DFT results

the (111̄) monoclinic Bi₂TlSbTe₂I₆ surface (C2) was studied in r²SCAN+rVV10 (remark: perhaps lowered by a distortion), where its E_surf equals 0.23 J/m^2.
triclinic InTlCs₂Sb₂ (P1̄) was studied in HSE06 hybrid DFT, where its computed lowest direct bandgap equals 1.18 eV and its computed band gap including spin-orbit coupling equals 0.92 eV.
tetragonal CdCuAgSiTe₄ (I4̄) was studied in HSE06 with spin-orbit coupling, where its computed Eg equals 0.94 eV.
the (001) triclinic PbSe₄ surface (P1) was studied in r²SCAN+rVV10, where its E_surf equals 0.17 J/m^2.
monoclinic Mo₃HgY₄O₁₆ (P2/c) was studied in HSE06 hybrid DFT, where its computed Eg equals 2.87 eV.
Within r2SCAN meta-GGA, orthorhombic CrZn₂Se₃ (Imm2) is found to have a theoretical density of 4.99 g/cm^3, an energy above the lowest-energy combination of other phases of 120 meV per atom, an atomization energy per atom of 3.03 eV per atom and a density of states at the Fermi energy of 0.44 per eV per atom.
orthorhombic GaTlTeS (Fmmm) (temperature: 900, bands: hse06, doping: 19) was studied in Boltzmann transport at a constant relaxation time (r²SCAN's bands fitted to HSE06's, with spin-orbit coupling), where its Seebeck coefficient at 900 K and a hole concentration of 10¹⁹ cm⁻³ in the constant relaxation time approximation equals 388 μV/K, its hole conductivity effective mass at 900 K and a carrier concentration of 10¹⁹ cm⁻³ equals 0.53 m_0, its Fermi surface complexity factor at a hole concentration of 10¹⁹ cm⁻³ and 900 K equals 2.6, its (S²σ)_max for hole doping (CRTA, τ = 10 fs, T = 900 K) equals 34.1 μW/(cm K²), its doping-optimized p-type power factor along the most favorable axis at 900 K for a 10 fs scattering time equals 80.7 μW/(cm K²) and its p-type power factor anisotropy at 900 K (best-axis peak over worst-axis value at the same doping) equals 8.7.
Within r2SCAN meta-GGA, cubic WTa₇ (Im3̄m) is found to have a formation energy per atom of -0.01 eV per atom.
monoclinic Cu₂AgNaO₄ (C2/m) (temperature: 300) was studied in Boltzmann equation in PET-MAD, on a structure that the potential relaxed and DFT didn't, where its coherence fraction κC/κL at 300 K (MLIP, BTE) equals 2.79 %, its τ_4ph⁻¹/τ_tot⁻¹ for heat-carrying phonons at T = 300 K (machine-learned potential, Boltzmann equation) equals 13.9 %, its mean free path above which phonons carry half of the heat at 300 K (Boltzmann transport, machine-learned potential) equals 14.3 nm, its a-axis lattice thermal conductivity at 300 K (BTE, machine-learned potential) equals 2.64 W/m·K, its κL along b at 300 K (BTE, MLIP) equals 26.49 W/m·K and its c-axis lattice thermal conductivity at 300 K from the Boltzmann transport equation with a machine-learned potential equals 3.13 W/m·K.
the (001) tetragonal Ga₅CsSb₆ surface (P4₂/nnm) was studied in r²SCAN+rVV10, where its valence band maximum below the vacuum level equals 1.72 eV.
tetragonal Zr₂Si (I4/mcm) was studied in r2SCAN meta-GGA, where its theoretical density equals 6.01 g/cm^3, its atomization energy per atom equals 6.18 eV per atom and its density of states at the Fermi energy equals 0.439 per eV per atom. Experimentally, it has a density of 6.04 g/cm³ (Al2Cu type).
Within r²SCAN+rVV10, the (100) orthorhombic AgSi₂P₃ surface (Cmc2₁) is found to have an E_surf of 0.86 J/m^2.